Calculated properties

[DFT (r2SCAN)] Rb2BaS2 [P-3m1]: E_f = -1.62 eV/atom
[DFT (r2SCAN)] KAsSeS [Cm]: E_f = -0.72 eV/atom
[DFT (r2SCAN)] Cu5Mn4O8 [C2/m]: E_f = -1.34 eV/atom
[DFT (r2SCAN)] Rb2NaRhF6 [Fm-3m]: E_f = -2.66 eV/atom
[DFT (r2SCAN)] gallium tantalate (GaTaO4) [I41md]: E_f = -2.65 eV/atom
[DFT (r2SCAN)] Gd3Ir2In3Bi [P-6]: E_f = -0.79 eV/atom
[r2SCAN+rVV10] BaSr2Cl6 [Immm]: E_f = -2.95 eV/atom
[DFT (r2SCAN)] CuFe3O5F [Pc]: E_f = -1.58 eV/atom
[DFT (r2SCAN)] Li3TlHg2Te4 [P-3m1]: E_f = -0.66 eV/atom
[DFT (r2SCAN)] Ba2TiO3(TeO3) [R3]: E_f = -2.65 eV/atom
[DFT (r2SCAN)] BaBe2(BO3)2 [C2]: E_f = -2.89 eV/atom
[r2SCAN+D4] IrTe6I3 [R-3c]: E_f = -0.21 eV/atom
[r2SCAN+rVV10] NaAcS2 [I41/amd]: E_f = -2.11 eV/atom
[DFT (r2SCAN)] RbAg5Se3 [P4/nbm]: E_f = -0.39 eV/atom
[DFT-PBE] Cs2Tl2Bi [I4/m]: E_f = -0.26 eV/atom
[r2SCAN+U] Sr4Co3O9 [Imm2]: E_f = -2.16 eV/atom
[DFT-PBE] Ba3In2O6 [I4/mmm]: E_f = -2.14 eV/atom
[DFT (r2SCAN)] AcTh2Pt3Sn3 [P63/mcm]: E_f = -0.99 eV/atom
[r2SCAN+U] Tl2CuNiCl6 [Cmcm]: E_f = -0.97 eV/atom
[DFT (r2SCAN)] NiTe3 [P-3m1], non-spin-polarized: E_f = 0.06 eV/atom
[DFT (r2SCAN)] Na6O(SO4)2 [Fm-3m]: E_f = -1.87 eV/atom
[DFT (r2SCAN)] Fe2CoB2 [P4/mbm]: E_f = -0.23 eV/atom
[DFT (r2SCAN)] LiLa2Al3 [P63/mmc]: E_f = -0.41 eV/atom
[r2SCAN+rVV10] MnTa2NbS8 [Pmm2]: E_f = -1.06 eV/atom